{"formula": "OH/H-terminated Ge(100)-(2×1) (one of each per dimer, all OH on the same side of the dimer row)", "case": "B atom (in BCl2; bonded to 2 Cl, and to O of the surface) of reacted BCl3 (split into BCl2HO (with OH from the slab, with no bond to the surface) and Cl (on Ge)), 0.78 nm⁻² coverage", "xc": "PBEsol ΔSCF on r2SCAN+rVV10 geometries", "remark": "its lab check passed, but had no case like this; other products may be lower; less sure, as electrons probably drifted into a level that the hole pulls down", "B 1s binding energy (referenced to the vacuum level of the adsorbate-free surface, calibrated to one measured line) [eV]": 197.43}